Simulation summary

compound & space group & functional & lowest Γ-point phonon frequency excluding acoustic modes (imaginary reported as negative) [cm⁻¹] \\
\hline
ordered TiMnIrGa$_{0.5}$Al$_{0.5}$ & #115 & PET-OMat-S (machine-learned potential) & 107.3 \\
intermetallic NbCu$_2$ & #191 & MACE-MPA-0 (machine-learned potential) & 72.21 \\